{"compound": "YAlF6", "space_group": "P4/mmm, no. 123", "method": "DFT-PBE", "remark": "doubtful: it includes the strain energy of another functional's geometry", "mixing energy relative to YF3 and AlF3 in the Pm-3m structure [meV atom⁻¹]": 56.15}